SevenNet-0 (machine-learned potential) gives rhombohedral CdIn4P4Se in #160 (sheared by +2.4% between the [1-100] and [11-20] axes) a strain-induced change in total energy of 1.320 meV per atom and a stress in shear of 0.638 GPa. r2SCAN predicts that InAl2N3 in P3m1 (-3% uniaxial strain along [0001]) has a strain-induced change in total energy of 12.81 meV per atom and a longitudinal stress in uniaxial tension (+) or compression (−) of -11.14 GPa. PBEsol predicts that rhombohedral magnesium mercury zinc telluride (MgHg3ZnTe5) in #160 (uniaxially strained by -1.2% along [11-20]) has a strain-induced change in total energy of 0.585 meV per atom and a longitudinal stress in uniaxial tension (+) or compression (−) of -0.482 GPa. PBEsol gives BeZnSe2 in R3m (+3% uniaxial strain along [0001], other dimensions held) a strain-induced change in total energy of 7.083 meV per atom and a longitudinal stress in uniaxial tension (+) or compression (−) of 4.122 GPa. CHGNet 0.3.0 (machine-learned potential) predicts that MnP-type VS ((001) biaxial strain, ε = +0.5%) has a strain-induced change in total energy of 0.553 meV per atom and a ⟨σ_∥⟩ (tension positive) of 1.153 GPa. r2SCAN predicts that trigonal Al2PAs in #156 ((0001) biaxial strain, ε = +2.4%) has a strain-induced change in total energy of 14.25 meV per atom and a ⟨σ_∥⟩ (tension positive) of 4.245 GPa. CHGNet 0.3.0+D3(BJ) (machine-learned potential) predicts that rhombohedral barium lutetium oxide (Ba3Lu4O9) in #146 (sheared by +0.75% between the [1-100] and [0001] axes) has a strain-induced change in total energy of 0.110 meV per atom and a stress in shear of 0.289 GPa. r2SCAN predicts that RbSrCO3F in P-6m2 (+2% biaxial strain in the (10-10) plane) has a strain-induced change in total energy of 3.884 meV per atom and a ⟨σ_∥⟩ (tension positive) of 1.774 GPa. r2SCAN predicts that monoclinic CsRbK2Au2Sb2 in #6 ((001) biaxial strain, ε = -1.5%) has a strain-induced change in total energy of 0.683 meV per atom and a ⟨σ_∥⟩ (tension positive) of -0.196 GPa. PBEsol predicts that orthorhombic Al2BP3 in #44 (+2.25% biaxial strain parallel to (001), zero out-of-plane strain) has a strain-induced change in total energy of 11.96 meV per atom and a ⟨σ_∥⟩ (tension positive) of 4.774 GPa. r2SCAN+D4 predicts that BaSr5SSe3Te2 in Cm (-2.4% uniaxial strain along [100], other dimensions held) has a strain-induced change in total energy of 5.909 meV per atom and a longitudinal stress in uniaxial tension (+) or compression (−) of -2.492 GPa. r2SCAN gives InGa2Al2As5 in I-4m2 (+1.5% uniaxial strain along [110]) a strain-induced change in total energy of 1.290 meV per atom and a longitudinal stress in uniaxial tension (+) or compression (−) of 1.170 GPa. r2SCAN+SOC gives tetragonal AgCuCdSiTe4 in #82 ((110) biaxial strain, ε = -1%) a strain-induced change in total energy of 1.497 meV per atom and a ⟨σ_∥⟩ (tension positive) of -0.814 GPa. MACE-MPA-0 (machine-learned potential) gives Cu2SiS3 in Imm2 (-1.5% biaxial strain in the (010) plane) a strain-induced change in total energy of 3.496 meV per atom and a ⟨σ_∥⟩ (tension positive) of -2.126 GPa. rigid-ion Morse (force field) gives post-perovskite CaSnO3 (uniaxially strained by +1% along [100]) a strain-induced change in total energy of 1.149 meV per atom and a longitudinal stress in uniaxial tension (+) or compression (−) of 3.019 GPa. LDA gives monoclinic indium gallium aluminum selenide (In2GaAlSe4) in #5 ((001) biaxial strain, ε = +1.5%) a strain-induced change in total energy of 1.936 meV per atom and a ⟨σ_∥⟩ (tension positive) of 0.771 GPa.